rhombohedral BiSbSTe2 [R3m, rhombohedral] by r2SCAN+D3(BJ) (remark: doubtful: it includes the strain energy of another functional's geometry) → ΔEf -0.21 eV atom⁻¹
La2Sc8AlInN12 [C2/m] by rev-vdW-DF2 (remark: doubtful: it includes the strain energy of another functional's geometry) → ΔEf -1.67 eV atom⁻¹
monoclinic InAl2ScY2N6 [C2/m, monoclinic] by PET-OMat-S (machine-learned potential) → ΔEf -1.12 eV atom⁻¹
monoclinic yttrium pyrogermanate [C2/m, monoclinic] by MACE-MPA-0 (machine-learned potential) → ΔEf -2.77 eV atom⁻¹
trigonal Pt2SSe2Te [P3m1, trigonal] by PBE (remark: doubtful: it includes the strain energy of another functional's geometry) → ΔEf -0.33 eV atom⁻¹
orthorhombic ReW2TiS8 [Pmm2, orthorhombic] by PET-OMAD-S (machine-learned potential) (remark: doubtful: it includes the strain energy of another functional's geometry) → ΔEf -0.85 eV atom⁻¹
GeSb2Se2Te2 [R3m] by vdW-DF-C09 (remark: doubtful: it includes the strain energy of another functional's geometry) → ΔEf -0.18 eV atom⁻¹
PtHg2GaPb2 [R-3m] by PBE → ΔEf -0.05 eV atom⁻¹
Ge2SSe [Pmn21] by LDA → ΔEf -0.30 eV atom⁻¹
monoclinic RhAsSe3 [C2/m, monoclinic] by r2SCAN+rVV10 (remark: doubtful: it includes the strain energy of another functional's geometry) → ΔEf -0.32 eV atom⁻¹
K3NaTe2O6 [P-3] by PBEsol → ΔEf -1.54 eV atom⁻¹
cubic Sn3GeTe4 [Pm-3m, cubic] by PET-MAD-S 1.6 (machine-learned potential) → ΔEf -0.19 eV atom⁻¹
L12 GaFe3 by r²SCAN (remark: doubtful: it includes the strain energy of another functional's geometry) → ΔEf -0.13 eV atom⁻¹
monoclinic Bi4S3Te3 [C2/m, monoclinic] by r2SCAN+D4 (remark: doubtful: it includes the strain energy of another functional's geometry) → ΔEf -0.32 eV atom⁻¹
hexagonal Mg2Rb2Br3I3 [P-6m2, hexagonal] by r²SCAN (remark: doubtful: it includes the strain energy of another functional's geometry) → ΔEf -1.75 eV atom⁻¹
monoclinic TiHfSi4 [P2_1/m, monoclinic] by PET-MAD-S 1.6 (machine-learned potential) → ΔEf -0.54 eV atom⁻¹